Calculated properties

SrAlInSnO6 (R3), +1% biaxial strain in the (11-20) plane / r2SCAN meta-GGA / total (electronic + ionic) dielectric constant: 9.3
tetragonal lanthanum niobate, +1.6% biaxial strain in the (001) plane / GGA-PBEsol / total (electronic + ionic) dielectric constant: 18.3; vs lab value: unstrained LaNbO4 (phase not stated): static permittivity = 19.3 (ceramic, sintered at 1250 C)